Simulation summary

Q: What does transition-state theory with Eckart tunneling on PBE0-D3(BJ)//ωB97X-D3(BJ) give for the gas-phase oxidative addition MoHCp(CO)2 + H2O → MoH2Cp(OH)(CO)2 (remark: the same calculation in ωB97M-V missed its lab check on rates; may be far slower at low pressure)?
A: The log10 k at 100 °C (high-pressure limit, k in cm³ molecule⁻¹ s⁻¹) is -17.7, the log10 k at 200 °C (high-pressure limit, k in cm³ molecule⁻¹ s⁻¹) is -16.9, the log10 k at 300 °C (high-pressure limit, k in cm³ molecule⁻¹ s⁻¹) is -16.3 and the log10 k at 400 °C (high-pressure limit, k in cm³ molecule⁻¹ s⁻¹) is -15.8.

Q: What does transition-state theory with Eckart tunneling on PBE0-D3(BJ)//ωB97X-D3(BJ) give for the protonolysis reaction WCl₅ + CH₃C(O)OH → W(CH₃C(O)O)Cl₄ + HCl in the gas phase (remark: the same calculation in ωB97M-V missed its lab check on rates; part of the path wasn't followed, so the barrier may be higher; overstated, as the saddle lies below the reactants; strong spin-orbit coupling is left out)?
A: The log10 k at 100 °C (high-pressure limit, k in cm³ molecule⁻¹ s⁻¹) is -14.6, the log10 k at 200 °C (high-pressure limit, k in cm³ molecule⁻¹ s⁻¹) is -14.5, the log10 k at 300 °C (high-pressure limit, k in cm³ molecule⁻¹ s⁻¹) is -14.3 and the log10 k at 400 °C (high-pressure limit, k in cm³ molecule⁻¹ s⁻¹) is -14.2.

Task: estimate the transition-state theory with Eckart tunneling on CCSD(T)//ωB97X-D3(BJ) result for the gas-phase oxidative addition of GeH₄ to CuCl to form CuH(GeH₃)Cl (remark: the same calculation in ωB97M-V missed its lab check on rates; a large T1 diagnostic; needs a change of spin, so may be far slower; may be far slower at low pressure; a path in another spin may be far faster; its basis overbinds saddles with such heavy atoms, so the barrier is probably too low).
Answer: triplet-channel log₁₀[k∞(100 °C)/(cm³ molecule⁻¹ s⁻¹)] -47.1, triplet-channel log₁₀[k∞(200 °C)/(cm³ molecule⁻¹ s⁻¹)] -39.4, triplet-channel log₁₀[k∞(300 °C)/(cm³ molecule⁻¹ s⁻¹)] -34.3 and triplet-channel log₁₀[k∞(400 °C)/(cm³ molecule⁻¹ s⁻¹)] -30.7

Task: estimate the transition-state theory with Eckart tunneling on ωB97M-V//ωB97X-D3(BJ) result for the gas-phase ligand exchange In(C2H5)2F + Zn(C2H5)2 → In(C2H5)3 + Zn(C2H5)F (remark: not checked against measurements; part of the path wasn't followed, so the barrier may be higher; overstated, as the saddle lies below the reactants).
Answer: log10 k at 100 °C (high-pressure limit, k in cm³ molecule⁻¹ s⁻¹) -11.2, log10 k at 200 °C (high-pressure limit, k in cm³ molecule⁻¹ s⁻¹) -11.0, log10 k at 300 °C (high-pressure limit, k in cm³ molecule⁻¹ s⁻¹) -11.4 and log10 k at 400 °C (high-pressure limit, k in cm³ molecule⁻¹ s⁻¹) -12.0

Task: estimate the transition-state theory with Eckart tunneling on CCSD(T)//ωB97X-D3(BJ) result for the gas-phase reaction SnCl₄ + CH₃CH₂OH → Sn(CH₃CH₂O)Cl₃ + HCl (remark: the same calculation in ωB97M-V missed its lab check on rates; its basis overbinds saddles with such heavy atoms, so the barrier is probably too low).
Answer: log10 k at 100 °C (high-pressure limit, k in cm³ molecule⁻¹ s⁻¹) -20.4, log10 k at 200 °C (high-pressure limit, k in cm³ molecule⁻¹ s⁻¹) -19.1, log10 k at 300 °C (high-pressure limit, k in cm³ molecule⁻¹ s⁻¹) -18.3 and log10 k at 400 °C (high-pressure limit, k in cm³ molecule⁻¹ s⁻¹) -17.7

Task: estimate the transition-state theory with Eckart tunneling on r²SCAN-D4//ωB97X-D3(BJ) result for the gas-phase ligand exchange RhF6 + Zn(C2H5)2 → Rh(C2H5)F5 + Zn(C2H5)F (remark: not checked against measurements; in ωB97M-V at 300 °C it's limited by collisions, so only an upper bound; overstated, as the saddle lies below the reactants; the pair may be trapped as a complex; another path may be far faster).
Answer: log10 k at 100 °C (high-pressure limit, k in cm³ molecule⁻¹ s⁻¹) -9.6, log10 k at 200 °C (high-pressure limit, k in cm³ molecule⁻¹ s⁻¹) -9.6, log10 k at 300 °C (high-pressure limit, k in cm³ molecule⁻¹ s⁻¹) -9.5 and log10 k at 400 °C (high-pressure limit, k in cm³ molecule⁻¹ s⁻¹) -9.5

Task: estimate the transition-state theory with Eckart tunneling on r²SCAN-D4//ωB97X-D3(BJ) result for the gas-phase ligand exchange Mo(CH2CHCH2)Cp(CO)2 + GeH4 → MoHCp(CO)2 + GeH3CH2CHCH2 (remark: not checked against measurements).
Answer: log10 k at 100 °C (high-pressure limit, k in cm³ molecule⁻¹ s⁻¹) -37.3, log10 k at 200 °C (high-pressure limit, k in cm³ molecule⁻¹ s⁻¹) -32.2, log10 k at 300 °C (high-pressure limit, k in cm³ molecule⁻¹ s⁻¹) -28.9 and log10 k at 400 °C (high-pressure limit, k in cm³ molecule⁻¹ s⁻¹) -26.6

Task: estimate the transition-state theory with Eckart tunneling on PW6B95-D3(BJ)//ωB97X-D3(BJ) result for the gas-phase protolysis SiH2(N(CH3)2)(OH) + H2O → SiH(N(CH3)2)(OH)2 + H2 (remark: the same calculation in ωB97M-V missed its lab check on rates).
Answer: log10 k at 100 °C (high-pressure limit, k in cm³ molecule⁻¹ s⁻¹) -30.5, log10 k at 200 °C (high-pressure limit, k in cm³ molecule⁻¹ s⁻¹) -27.2, log10 k at 300 °C (high-pressure limit, k in cm³ molecule⁻¹ s⁻¹) -24.9 and log10 k at 400 °C (high-pressure limit, k in cm³ molecule⁻¹ s⁻¹) -23.3

Task: estimate the transition-state theory with Eckart tunneling on ωB97M-V//ωB97X-D3(BJ) result for Al(N(CH₃)₂)3(g) + PH₃(g) → Al(N(CH₃)₂)2(PH₂)(g) + HN(CH₃)₂(g) (remark: this method missed its lab check on rates).
Answer: log10 k at 100 °C (high-pressure limit, k in cm³ molecule⁻¹ s⁻¹) -22.3, log10 k at 200 °C (high-pressure limit, k in cm³ molecule⁻¹ s⁻¹) -20.4, log10 k at 300 °C (high-pressure limit, k in cm³ molecule⁻¹ s⁻¹) -19.1 and log10 k at 400 °C (high-pressure limit, k in cm³ molecule⁻¹ s⁻¹) -18.1

Q: What does transition-state theory with Eckart tunneling on PBE0-D3(BJ)//ωB97X-D3(BJ) give for the exchange reaction AlF₃(g) + SiH(CH₃)₃(g) → AlHF₂(g) + SiF(CH₃)₃(g) (remark: not checked against measurements)?
A: The log10 k at 100 °C (high-pressure limit, k in cm³ molecule⁻¹ s⁻¹) is -15.3, the log10 k at 200 °C (high-pressure limit, k in cm³ molecule⁻¹ s⁻¹) is -15.1, the log10 k at 300 °C (high-pressure limit, k in cm³ molecule⁻¹ s⁻¹) is -14.9 and the log10 k at 400 °C (high-pressure limit, k in cm³ molecule⁻¹ s⁻¹) is -14.8.

Q: What does transition-state theory with Eckart tunneling on PBE0-D3(BJ)//ωB97X-D3(BJ) give for the gas-phase oxidative addition RhH(CO)3 + Cl2 → RhHCl2(CO)3 (remark: the same calculation in ωB97M-V missed its lab check on rates; spin-contaminated; may be far slower at low pressure)?
A: The log10 k at 100 °C (high-pressure limit, k in cm³ molecule⁻¹ s⁻¹) is -21.9, the log10 k at 200 °C (high-pressure limit, k in cm³ molecule⁻¹ s⁻¹) is -20.4, the log10 k at 300 °C (high-pressure limit, k in cm³ molecule⁻¹ s⁻¹) is -19.3 and the log10 k at 400 °C (high-pressure limit, k in cm³ molecule⁻¹ s⁻¹) is -18.4.

Q: What does transition-state theory with Eckart tunneling on PBE0-D3(BJ)//ωB97X-D3(BJ) give for the gas-phase reaction MoCp2 + SiF(OH)(OSiH3)2 → MoH(OSiF(OSiH3)2)Cp2 (second reactant: a molecular model of a silanol beside a fluoride; surface modeled: silica) (remark: not checked against measurements; needs a change of spin, so may be far slower; another path, which needs no crossing of spins, may set the rate)?
A: The singlet-channel log₁₀[k∞(100 °C)/(cm³ molecule⁻¹ s⁻¹)] is -20.1, the singlet-channel log₁₀[k∞(200 °C)/(cm³ molecule⁻¹ s⁻¹)] is -19.6, the singlet-channel log₁₀[k∞(300 °C)/(cm³ molecule⁻¹ s⁻¹)] is -19.2 and the singlet-channel log₁₀[k∞(400 °C)/(cm³ molecule⁻¹ s⁻¹)] is -18.9.